Calculated properties

With PBE, we obtain for Zr3Nb3C2N4 (P4mm) (+1.5% biaxial strain in the (001) plane) a perpendicular strain ε⊥ along the (001) normal of -0.552 %. Calculations on Ca1 O6 Sr1 Ti2 (I-42m, no. 121) ((001)-plane biaxial strain: -3%) with PBEsol yield a perpendicular strain ε⊥ along the (001) normal of 2.213 %. With PBEsol, we obtain for Ba3ZrTi2O9 (P4/mmm) (-0.5% biaxial strain in the (001) plane) a perpendicular strain ε⊥ along the (001) normal of 0.309 %. With PBE, we obtain for Al2 Mo1 (P4/mmm, no. 123) ((001)-plane biaxial strain: -0.75%) a perpendicular strain ε⊥ along the (001) normal of 0.381 %. With PBEsol, we obtain for O6 Pb2 Ti1 Zr1 (P4mm, no. 99) ((001)-plane biaxial strain: +0.8%) a perpendicular strain ε⊥ along the (001) normal of -1.176 %. With r²SCAN, we obtain for Se4 Ti5 (I4/m, no. 87) ((001)-plane biaxial strain: +0.75%) a perpendicular strain ε⊥ along the (001) normal of -0.439 %. Calculations on Hg2 S1 Se1 (P-4m2, no. 115) ((001)-plane biaxial strain: -0.5%) with PBE yield a perpendicular strain ε⊥ along the (001) normal of 0.717 %. Calculations on H1 V2 (I41/amd, no. 141) ((001)-plane biaxial strain: -2%) with r²SCAN yield a perpendicular strain ε⊥ along the (001) normal of 1.354 %. Calculations on Ba4 O1 Rb1 Sb3 (I4/mcm, no. 140) ((001)-plane biaxial strain: +1%) with PBE yield a perpendicular strain ε⊥ along the (001) normal of -0.595 %. Calculations on Hf3 O8 Zr1 (P-42m, no. 111) ((001)-plane biaxial strain: +2.4%) with PBE yield a perpendicular strain ε⊥ along the (001) normal of -0.863 %. Calculations on Ba2 O6 Sn1 Ti1 (P4mm, no. 99) ((001)-plane biaxial strain: -1%) with PBE yield a perpendicular strain ε⊥ along the (001) normal of 0.951 %. Calculations on Cu2TlTe2 (I4/mmm) (+1% biaxial strain in the (001) plane) with PBE yield a perpendicular strain ε⊥ along the (001) normal of -0.922 %.